{"formula": "triclinic MgCo3O13P3", "sg": "P-1, #2", "xc": "r²SCAN+U", "hole mass (at 2° from a) [m_e]": 5.1, "hole mass (at 12° from [011]) [m_e]": 38}
{"formula": "tetragonal Co2ZrB2", "sg": "I4/mmm, #139", "xc": "DFT (r2SCAN)", "shear modulus [GPa]": 172, "Young's modulus [GPa]": 417, "Poisson ratio": 0.21, "density [g/cm³]": 7.50, "hydrostatic bulk modulus [GPa]": 242, "universal anisotropy index": 0.37}
{"formula": "antiperovskite TlTi3C", "xc": "DFT (r2SCAN)", "remark": "metallic, and in good metals electrons carry most of the heat", "bulk over shear modulus": 1.90, "longitudinal sound speed [km/s]": 5.81, "transverse sound speed [km/s]": 3.23, "mean sound speed [km/s]": 3.60, "Debye temperature [K]": 432, "minimum lattice thermal conductivity [W/(m K)]": 1.1}
{"formula": "tetragonal AuCeSb2", "sg": "P4/nmm, #129", "xc": "r²SCAN+rVV10", "sizes of spin moments (with spin-orbit coupling, Ce) [μB]": 0.91}